Calculated properties

compound	symmetry	case	method	remark	result
zinc-blende gallium(III) arsenide	F-43m	arsenic-site tin (Sn(As)), 1 × 10^20 defects per cm^3, each with charge +1 and 2 unpaired electrons, no phonon scattering by free carriers	r2SCAN + T-matrix and Boltzmann transport	this method missed its lab check on dopants that give free carriers; the defect's scattering is probably a little low; leaves out scattering by the defect's spin or reorientation; rough, as its electronic state depends on the k-points; sensitive to a small gap between the defect's levels	κ_L (300 K, boundary MFP 20 nm) 5.37 W/m-K; κ_L (300 K, boundary MFP 100 nm) 10.2 W/m-K; κ_L (300 K, boundary MFP 1000 nm) 17.3 W/m-K
rhombohedral yttrium oxyfluoride	R-3m	yttrium-site strontium (Sr(Y)), chemical potentials referenced to the elemental phases	hybrid DFT (HSE06)	a hybrid suits this metal reservoir poorly; not checked against measurements	formation energy with the Fermi level at midgap 2.62 eV; q minimizing the formation energy E_f(q) at E_F = E_g/2 above the VBM -1 e; charge-state +2 formation energy (E_F at the VB maximum) 2.68 eV; charge-state +1 formation energy (E_F at the VB maximum) 3.32 eV; charge-state -1 formation energy (E_F at the VB maximum) 5.94 eV
short-circuited metal-insulator-metal stack (metal: Ta(111), insulator: wurtzite Al0.86B0.14N(0001))	-	8 cation layers, ordered zigzag-chain alloy, bcc Ta electrodes lattice-matched to the film, monodomain	RPBE on r2SCAN+rVV10 geometries	not checked against measurements; an electrode reconstructed; an interface reacted	out-of-plane internal field E_int in the film (positive if parallel to the polarization) -2.0 MV/cm
HCOO(ads) on Ru(0001) with an initial acetylacetonate coverage of 2.5 per nm²	-	1.59 nm² cell, acac: acetylacetonate	rev-vdW-DF2	-	nearest surface Ru distance from adsorbate O 2.13 Å; length of the longest O-C bond within the adsorbed species 1.27 Å; d_C–H of the adsorbed species 1.11 Å
cleavage of the Sc–O bond by HCl in water for the Sc(OH)2(H2O)-OSc(OH)2(H2O) cluster model of Sc2O3	-	via initial addition of the incoming ligand to the metal, 1 M etchant as a preformed complex, 3 added explicit waters	PBE0-D3(BJ)/SMD//B3LYP-D4	this method missed its lab check; includes the metal's uptake of water; the metal may hold too few waters; forms with a further bridge, which can be much lower, were left out	Gibbs free energy of the reactant complex relative to the separated reactants at 25 °C -104.7 kJ/mol; free energy of the second transition state (Sc–O bond breaking) relative to the isolated reactants at 25 °C -69.0 kJ/mol
individual Sb atom on the (100) surface of Pd	-	-	r2SCAN+rVV10	this method missed its lab check on barriers; the slab's magnetism may be an artefact	ΔE_hop, easy direction 1.229 eV; energy barrier for the exchange mechanism with a surface atom 1.010 eV
beta-Ga2O3	C2/m	Mn on Ga's site, octahedral Ga site, charge +1, 3 unpaired electrons, no free-carrier scattering, 1e20 defects/cm³, averaged over directions	PBEsol (partly with r2SCAN force constants) + T-matrix and Boltzmann transport	the same calculation in r2SCAN missed its lab check on dopants that give free carriers; the defect's scattering is probably a little low; leaves out scattering by the defect's spin or reorientation; probably a little high, from the phonon mesh	phonon thermal conductivity degradation (T = 300 K) 4.8 %; increase in inverse thermal conductivity at 300 K 3.0 m K/kW
rock salt Zn0.67Mg0.33O with La on 12.5% of the cation sites and compensating vacancies on 6.25% of the cation sites	-	stress-free, one quasi-random Zn23Mg16La6O48 cell	HSE06 on r2SCAN+rVV10 geometries	not checked against measurements	ΔE_v relative to wurtzite (anion alignment) -0.03 eV; conduction-band offset relative to the wurtzite phase, aligned at the anions 0.46 eV
amorphous mixed oxide of indium, gallium and zinc in the atomic proportions 4:2:3	-	In atom (bonded to 6 O; 3.71 Å from the defect) at an O vacancy with one H 3.5 Å away (charge -1; as H on metal; the missing O was bonded to 3 In and 1 Zn; the metals nearest to the vacant site are In at 1.9 Å, In at 2.2 Å, In at 2.2 Å, In at 2.4 Å and Zn at 2.9 Å)	DFT (r2SCAN)	such values missed their lab check, which had only other elements; a learned potential made the glass; it may ionize in a larger cell; metals trap two of the electrons, and in HSE06 such forms are almost never as stable as charge +1	¹¹⁵In quadrupolar coupling constant C_Q 63 MHz; quadrupolar asymmetry parameter η_Q 0.47
sapphire (aluminum oxide)	-	zinc–copper defect pair (Zn(Al)–Cu(i)), charge +1, spin 1/2, about C1 symmetry, nucleus: O with 3 Al at 1.84 to 1.96 Å, 1 Cu at 2.09 Å and 1 Zn at 2.11 Å, 2.09 Å from the atom with the most spin	hybrid DFT (HSE06)	-	principal component of A(¹⁷O) with the smallest absolute value 2.83 MHz; ¹⁷O A-tensor eigenvalue of intermediate magnitude 4.45 MHz; principal component of A(¹⁷O) with the largest absolute value 4.80 MHz; core spin-polarisation contribution to A_iso(¹⁷O) -0.48 MHz
Ti impurity at the Σ9 (114)[1-10] symmetric tilt grain boundary in face-centered cubic Ir	-	one impurity atom per 1.25 nm²	RPBE	only its sign in r2SCAN was checked against measurements; the parted cell's thin grains changed as it relaxed	Rice-Wang change in work of separation per solute atom, solute left in its as-cleaved position (negative if embrittling) 0.51 eV
elementary step SiH3Cl* → SiH2Cl* + H* on the Ni/Si-terminated NiSi(111) surface precovered by 1.9 Me-amd nm⁻²	-	1.54 nm² cell, Me-amd: N,N'-dimethylacetamidinate	rev-vdW-DF2	the layer rearranges into a higher form than its reference, and a lower one may exist; the search may have missed a lower arrangement of the layer; the barrier may be too low, as DFT didn't follow the whole path; getting through the layer probably has a higher barrier	TS Si···H distance (bond cleavage) 2.12 Å; magnitude of the TS imaginary frequency with the slab atoms held fixed 291 cm⁻¹; q_Bader(ads) at the TS -0.32 e; zero-point energy correction to the forward activation energy -0.07 eV
non-crystalline Ga-Zn oxide of metal composition Ga:Zn = 2:1	-	Ga atom (bonded to 4 O; 3.88 Å from the defect) at interstitial H (charge +1; as a hydroxyl; nearest metals Ga at 2.3 Å, Ga at 2.6 Å, Ga at 2.7 Å, Ga at 3.1 Å and Ga at 3.3 Å)	LAK on r2SCAN geometries	such values missed their lab check; a learned potential made the glass; includes a lasting rearrangement of the glass	⁷¹Ga quadrupolar coupling constant C_Q 11.1 MHz
SnF4(001)	-	ligand transfer F* + TiCl4 → Cl* + TiFCl3, which hands Cl to a top Sn atom (originally bonded to 6 F; already with 1 Cl in place of as many F), 1.65 nm² cell	rev-vdW-DF2//r2SCAN+rVV10	not checked against measurements; the product has a lower form	reaction energy from the separated reactants to the separated products 0.92 eV; reaction energy of the product desorption step 0.88 eV
bixbyite indium(III) oxide	Ia-3	indium-site rhodium (Rh(In)), charge +2, spin 1, on the In site with 6 O at a mean 2.18 Å, about Ci symmetry, nucleus: O with 1 Rh at 1.87 Å and 3 In at 2.28 to 2.45 Å, 1.87 Å from the atom with the most spin, mean of 2 alike	hybrid DFT (HSE06)	-	principal component of A(¹⁷O) with the smallest absolute value 14.1 MHz; ¹⁷O A-tensor eigenvalue of intermediate magnitude -20.8 MHz; principal component of A(¹⁷O) with the largest absolute value -30.5 MHz; core spin-polarisation contribution to A_iso(¹⁷O) 21.7 MHz
monoclinic HfO2(001) after amination, with bridge-bonded NH2 at 3.8 nm⁻² and bridge-bonded OH at 3.8 nm⁻²	-	F atom (bonded to 2 Hf of the surface) of reacted WF6 (split into F5H2NW (with NH2 from the slab, on Hf and O) and F (on Hf)), at a coverage of 0.95/nm²	r2SCAN ΔSCF on r2SCAN+rVV10 geometries	its lab check passed, but had no case like this; the surface is metastable, as it has a lower form; other products may be lower	F 1s core ionization energy (relative to the vacuum level of the surface with no adsorbate, calibrated using one experimental peak) 689.27 eV